formula & case & functional & remark & net Sc growth per cycle at 100 °C [atoms/nm²] & net Sc growth per cycle at 200 °C [atoms/nm²] \\
\hline
thermal ALD of ScSi on Sc/Si-terminated ScSi(010) (axes c < a < b) from Sc(Me-amd)Cp2, then SiH3N(CH3)2 & doses: 10 Pa for 2 s then 100 Pa for 10 s, with 5 s purges, Me-amd: N,N'-dimethylacetamidinate & a mean-field microkinetic model on RPBE//rev-vdW-DF2 (worse than guessing on published processes) & this model missed its lab check; the model has no silicide that is richer in Si; the precursor already loosens a ligand as it lands; the model has no sink for the precursor's carbon, so any that stays limits growth; no growth of ScSi; that may be false, as this functional puts deposition too far uphill & 0.00 & 0.00 \\